Calculated properties

crystal	symmetry	system	functional	remark	result	lab value
NiAg₃	Pm-3m, cubic	(111)-oriented surface, slab thickness = 9.0 Å	PBEsol	doubtful	density of states within about 0.2 eV of the Fermi level 0.534 states/eV per atom	-
MnP₂SnSe₄S₂	-	two-dimensional structure	r²SCAN	doubtful: it includes the strain energy of another functional's geometry	energy of mixing from MnP2SnS6 and MnP2SnSe6 as such sheets 1.058 meV/atom	-
diiron silicide (Fe₂Si)	I4/mmm, tetragonal	(001)-oriented surface, slab thickness = 13.2 Å	WC	-	computed band gap 0.00 eV	-
Cd₂HgSTe₂	Imm2, orthorhombic	(010)-oriented surface, slab thickness = 8.9 Å	LDA	-	electron affinity 4.34 eV	-
Sb3AlGa2P2As4	Cm	-	MACE-MPA-0 (machine-learned potential)	-	formation energy -0.09 eV per atom	-
Ga2Al3As5	R3m	(11-20) surface, 8.1 Å film	HSE06	-	computed band gap 1.76 eV	-
scheelite-type yttrium arsenate	-	(001)-oriented surface, slab thickness = 8.4 Å	PBEsol	-	electron affinity 3.71 eV	-
TiPdSi₂	Pmn2₁, orthorhombic	-	PET-OMAD-S (machine-learned potential)	-	volume 14.1 Å³ per atom	-
CrWB₂	Amm2, orthorhombic	(010)-oriented surface, slab thickness = 9.1 Å	WC	doubtful	density of states within about 0.2 eV of the Fermi level 0.618 states/eV per atom	-
SbPbBiO₆	P312, trigonal	-	PBE0@PBE	doubtful	computed widest gap near the Fermi level 2.575 eV	-
cubic cadmium sulphide	F-43m, cubic	(110)-oriented surface, slab thickness = 10.3 Å	HSE06@PBE	-	computed band gap 2.48 eV	bulk CdS (sphalerite, F-43m): band gap 2.4 eV
CdZn₂S₃	I-4m2, tetragonal	V_{S}× (next to 4 Zn), 30-atom supercell, elemental reference states	r2SCAN+rVV10	doubtful: it includes the strain energy of another functional's geometry	formation energy 4.37 eV	-
Sb₂Se₂Te	R3m, rhombohedral	two-dimensional structure, 3L	r2SCAN+D4	doubtful	ionization energy 4.31 eV	-
RuAl₂N₃	Pmmn, orthorhombic	(010)-oriented surface, slab thickness = 8.3 Å	PBE	-	work function 3.86 eV	-
open-framework silicon (Si24)	-	V_{Si}× (site 1 of 3), 36-atom supercell, elemental reference states	SCC-DFTB (tight binding)	doubtful	formation energy 4.21 eV	-
CdAlGaSe₄	I-4, tetragonal	-	LDA	-	elastic Debye temperature 240.8 K	-